{"formula": "aqueous-phase Si–N bond breaking by HF in silicon nitride modeled by the Si(NH2)F2-NHSiH3 cluster", "case": "associative pathway, 3 additional explicit waters, etchant concentration 1 mol/L", "xc": "LC-ωPBE-D3(BJ)/SMD//B3LYP-D4", "remark": "this method missed its lab check; the change with temperature is unreliable; ωB97M-V's Si-N barriers are far below those from measured etch rates", "log10 of the Eyring rate constant per bond (s⁻¹) at 80 °C and 1 M etchant": 5.1}
{"formula": "aqueous oxidation of the Si-H bond of Si(OSiH3)3-H (a cluster model of silicon's native oxide) by H2O2", "case": "multistep oxidation in 1 M etchant with 3 extra explicit solvent waters", "xc": "PBE0-D3(BJ)/SMD//B3LYP-D4", "remark": "this method missed its lab check; the change with temperature is unreliable", "log10 of the Eyring rate constant per bond (s⁻¹) at 80 °C and 1 M etchant": -4.4}
{"formula": "Ge–H bond cleavage by F⁻ in the germanium cluster model GeH(GeH3)2–H in aqueous solution", "case": "1 further explicit water, etchant at 1 mol/L, direct path with no adduct", "xc": "ωB97M-V/C-PCM//B3LYP-D4", "remark": "this method missed its lab check; the change with temperature is unreliable; with so few waters the separated reactants lie too high, so the etchant seems too reactive; ωB97M-V's barriers for Ge and SiGe are far above those from measured etch rates", "log10 of the Eyring rate constant per bond (s⁻¹) at 80 °C and 1 M etchant": -12.1}
{"formula": "the aqueous cleavage of the Si-N bond of Si(NHSiH3)(NH2)2-NHSiH3 (a cluster model of silicon nitride) by H3PO4", "case": "3 further explicit waters, etchant at 1 mol/L, associative path", "xc": "PBE0-D3(BJ)/SMD//B3LYP-D4", "remark": "this method missed its lab check; the change with temperature is unreliable; probably overstates the barrier, as another protonated group would leave first; ωB97M-V's Si-N barriers are far below those from measured etch rates", "log10 of the Eyring rate constant per bond (s⁻¹) at 80 °C and 1 M etchant": 6.1, "log10 of the Eyring rate constant per bond (s⁻¹) at 160 °C and 1 M etchant": 7.1}
{"formula": "reaction of the OH⁻ anion with Ga(OH)2(H2O)–PH2 (model compound for GaP) that cleaves the Ga–P linkage in water", "case": "4 extra explicit H2O, [etchant] = 1 M, hydrolysis pathway", "xc": "PBE0-D3(BJ)/SMD//B3LYP-D4", "remark": "this method missed its lab check; the change with temperature is unreliable; the vibrations don't confirm a saddle; the metal has fewer neighbors than in many solids, so may react far more easily than its film; the metal may hold too few waters; ωB97M-V's barriers on metals are below measured ones", "log10 of the Eyring rate constant per bond (s⁻¹) at 80 °C and 1 M etchant": -0.6}
{"formula": "scission of the Si-N bond of Si(NHSiH3)2(OH)-NHSiH3 (a Si3N4 model cluster) by HF2⁻ in aqueous solution", "case": "associative pathway, 3 additional explicit waters, etchant concentration 1 mol/L", "xc": "r²SCAN-D4/SMD//B3LYP-D4", "remark": "this method missed its lab check; the change with temperature is unreliable; ωB97M-V's Si-N barriers are far below those from measured etch rates", "log10 of the Eyring rate constant per bond (s⁻¹) at 80 °C and 1 M etchant": 4.2}
{"formula": "Si–Ge bond oxidation in Si(GeH3)(OH)2-GeH3 (SiGe model cluster) by aqueous ClO⁻", "case": "multistep oxidation in 1 M etchant with 3 extra explicit solvent waters", "xc": "LC-ωPBE-D3(BJ)/SMD//B3LYP-D4", "remark": "this method missed its lab check; the change with temperature is unreliable; ωB97M-V's barriers for Ge and SiGe are far above those from measured etch rates", "log10 of the Eyring rate constant per bond (s⁻¹) at 80 °C and 1 M etchant": 2.4}
{"formula": "HF-mediated Si–O bond hydrolysis in Si(OH)2F–OSiH3 (SiO2 cluster model) in water", "case": "associative pathway, 3 additional explicit waters, etchant concentration 1 mol/L", "xc": "ωB97M-V/C-PCM//B3LYP-D4", "remark": "this method missed its lab check; the change with temperature is unreliable", "log10 of the Eyring rate constant per bond (s⁻¹) at 80 °C and 1 M etchant": -0.6}
{"formula": "aqueous cleavage of the Si-H bond of Si(OSiH3)2(SiH3)-H (a cluster model of silicon's native oxide) by water", "case": "3 additional explicit water molecules, pure water, associative mechanism", "xc": "r²SCAN-D4/SMD//B3LYP-D4", "remark": "this method missed its lab check; the change with temperature is unreliable", "log10 k (Eyring, per bond, k in s⁻¹, 80 °C, pure water)": 0.5, "log10 k (Eyring, per bond, k in s⁻¹, 160 °C, pure water)": 1.0}
{"formula": "the aqueous cleavage of the B-O bond of B(OH)2-OSi(OH)3 (a cluster model of borosilicate glass) by OH⁻ with N(CH3)4⁺", "case": "3 further explicit waters, etchant at 1 mol/L, its parts already together, associative path", "xc": "r²SCAN-D4/SMD//B3LYP-D4", "remark": "this method missed its lab check; the change with temperature is unreliable", "lg(k/s⁻¹) per bond from Eyring theory at 80 °C and c(preassociated etchant) = 1 mol/L": 7.5}
{"formula": "aqueous oxidation of the Si-H bond of Si(BH3⁻)(SiH3)(OH)-H (a cluster model of silicon with boron) by H2O2", "case": "3 additional explicit water molecules, 1 M etchant, single-step oxidation", "xc": "ωB97M-V/C-PCM//B3LYP-D4", "remark": "this method missed its lab check; the change with temperature is unreliable; B3LYP-D4 and ωB97M-V disagree, so the saddle may be misplaced; probably too high, as this functional overestimates saddles with a long O-O bond", "log10 of the Eyring rate constant per bond (s⁻¹) at 80 °C and 1 M etchant": -9.2}
{"formula": "wet-etch reaction in which aqueous F⁻ breaks the Si-Si bond of silicon modeled as a Si(OH)3-SiH3 cluster", "case": "associative pathway, 3 additional explicit waters, etchant concentration 1 mol/L", "xc": "LC-ωPBE-D3(BJ)/SMD//B3LYP-D4", "remark": "this method missed its lab check; the change with temperature is unreliable", "log10 of the Eyring rate constant per bond (s⁻¹) at 80 °C and 1 M etchant": 0.7}
{"formula": "the aqueous cleavage of the Ge-Si bond of Ge(SiH3)(OH)2-SiH3 (a cluster model of SiGe) by two HF", "case": "3 further explicit waters, etchant at 1 mol/L, its parts already together, direct path with no adduct", "xc": "LC-ωPBE-D3(BJ)/SMD//B3LYP-D4", "remark": "this method missed its lab check; the change with temperature is unreliable; ωB97M-V's barriers for Ge and SiGe are far above those from measured etch rates", "lg(k/s⁻¹) per bond from Eyring theory at 80 °C and c(preassociated etchant) = 1 mol/L": -13.4}
{"formula": "aqueous-phase Si–O bond scission in the SiO2 model cluster SiF3-OSiH3 by H2O with the assistance of F⁻", "case": "associative pathway, 3 additional explicit waters, etchant concentration 1 mol/L", "xc": "LC-ωPBE-D3(BJ)/SMD//B3LYP-D4", "remark": "this method missed its lab check; the change with temperature is unreliable", "log10 of the Eyring rate constant per bond (s⁻¹) at 80 °C and 1 M etchant": 4.4}
{"formula": "the aqueous cleavage of the Si-H bond of Si(NH2)3-H (a cluster model of hydrogen-rich nitride or polysilazane) by water", "case": "3 further explicit waters, in pure water, associative path", "xc": "LC-ωPBE-D3(BJ)/SMD//B3LYP-D4", "remark": "this method missed its lab check; the change with temperature is unreliable; probably overstates the barrier, as another protonated group would leave first", "log10 k (Eyring, per bond, k in s⁻¹, 80 °C, pure water)": -1.2, "log10 k (Eyring, per bond, k in s⁻¹, 160 °C, pure water)": 1.0}
{"formula": "Ge–Ge bond cleavage in the SiGe cluster model Ge(GeH3)(SiH3)(OH)-GeH3 by HF2⁻ in aqueous solution", "case": "explicit solvation by 3 extra waters, 1 molar etchant, direct channel, not via an adduct", "xc": "r²SCAN-D4/SMD//B3LYP-D4", "remark": "this method missed its lab check; the change with temperature is unreliable; ωB97M-V's barriers for Ge and SiGe are far above those from measured etch rates", "log10 of the Eyring rate constant per bond (s⁻¹) at 80 °C and 1 M etchant": -8.0}
{"formula": "aqueous cleavage of the Hf-O bond of Hf(OH)3-OAl(OH)2(H2O) (a cluster model of doped or mixed HfO2) by water", "case": "extra explicit H2O: 3, medium: pure water, reaction: hydrolysis", "xc": "LC-ωPBE-D3(BJ)/SMD//B3LYP-D4", "remark": "this method missed its lab check; the change with temperature is unreliable; the metal has fewer neighbors than in many solids, so may react far more easily than its film; the metal may hold too few waters; ωB97M-V's barriers on metals are below measured ones; forms with a further bridge, which can be much lower, were left out", "log10 k (Eyring, per bond, k in s⁻¹, 80 °C, pure water)": 3.4, "log10 k (Eyring, per bond, k in s⁻¹, 160 °C, pure water)": 4.9}
{"formula": "Ge–Sn oxidation by H2O2(aq) in GeSn modeled as the GeH2(OH)-SnH3 cluster", "case": "3 additional explicit water molecules, 1 M etchant, single-step oxidation", "xc": "r²SCAN-D4/SMD//B3LYP-D4", "remark": "this method missed its lab check; the change with temperature is unreliable; B3LYP-D4 and ωB97M-V disagree, so the saddle may be misplaced", "log10 of the Eyring rate constant per bond (s⁻¹) at 80 °C and 1 M etchant": -0.7}
{"formula": "the aqueous cleavage of the Sn-O bond of Sn(OH)3-OSi(OH)3 (a cluster model of a silicate of Sn) by F⁻", "case": "3 further explicit waters, etchant at 1 mol/L, a path on which the metal first binds the new group", "xc": "ωB97M-V/C-PCM//B3LYP-D4", "remark": "this method missed its lab check; the change with temperature is unreliable; the metal has fewer neighbors than in many solids, so may react far more easily than its film; the metal may hold too few waters; ωB97M-V's barriers on metals are below measured ones; forms with a further bridge, which can be much lower, were left out", "log10 of the Eyring rate constant per bond (s⁻¹) at 80 °C and 1 M etchant": 7.8}
{"formula": "the aqueous cleavage of the Si-N bond of Si(NH2)3-NH2 (a cluster model of silicon nitride) by HF", "case": "3 further explicit waters, etchant at 1 mol/L, associative path", "xc": "DLPNO-CCSD(T)/CBS//B3LYP-D4 plus ωB97M-V/SMD solvation", "remark": "this method missed its lab check; the change with temperature is unreliable; ωB97M-V's Si-N barriers are far below those from measured etch rates", "log10 of the Eyring rate constant per bond (s⁻¹) at 80 °C and 1 M etchant": 9.9}
{"formula": "Si(OH)F2-H oxidation at the Si-H bond (oxidant: HO2⁻, solvent: water)", "case": "multistep oxidation in 1 M etchant with 3 extra explicit solvent waters", "xc": "PBE0-D3(BJ)/SMD//B3LYP-D4", "remark": "this method missed its lab check; the change with temperature is unreliable", "log10 of the Eyring rate constant per bond (s⁻¹) at 80 °C and 1 M etchant": 2.8}
{"formula": "neutral hydrolysis of the Si–C bond of the SiC or SiCO model cluster Si(OH)3-CH2SiH3 in water", "case": "pure water, 2 explicit water molecules added, direct reaction, no adduct formed", "xc": "r²SCAN-D4/SMD//B3LYP-D4", "remark": "this method missed its lab check; the change with temperature is unreliable", "log10 k (Eyring, per bond, k in s⁻¹, 80 °C, pure water)": -14.1, "log10 k (Eyring, per bond, k in s⁻¹, 160 °C, pure water)": -10.8}
{"formula": "reaction of aqueous H3PO4 with Ga(OH)2(H2O)-OSn(OH)3 (a model cluster for oxides of In, Ga, Zn or Sn, including IGZO and ITO) that breaks the Ga-O bond", "case": "3 additional explicit H₂O, etchant at 1 mol L⁻¹, path starting with binding of the new group at the metal center", "xc": "LC-ωPBE-D3(BJ)/SMD//B3LYP-D4", "remark": "this method missed its lab check; the change with temperature is unreliable; rough, as its top isn't a saddle; the metal has fewer neighbors than in many solids, so may react far more easily than its film; the metal may hold too few waters; ωB97M-V's barriers on metals are below measured ones; forms with a further bridge, which can be much lower, were left out", "log10 of the Eyring rate constant per bond (s⁻¹) at 80 °C and 1 M etchant": 7.6, "log10 of the Eyring rate constant per bond (s⁻¹) at 160 °C and 1 M etchant": 8.7}
{"formula": "aqueous oxidation of the Si-Si bond of Si(AsH2)(SiH3)(OH)-SiH3 (a cluster model of silicon with arsenic) by peracetic acid", "case": "multistep oxidation in 1 M etchant with 3 extra explicit solvent waters", "xc": "ωB97M-V/C-PCM//B3LYP-D4", "remark": "this method missed its lab check; the change with temperature is unreliable", "log10 of the Eyring rate constant per bond (s⁻¹) at 80 °C and 1 M etchant": -2.5}